Compound, Space group, Method, Average volume per atom [Å^3/atom]
orthorhombic Be2 Ni4 Si2 Ta3, "Immm, orthorhombic", DFT (PBE), 12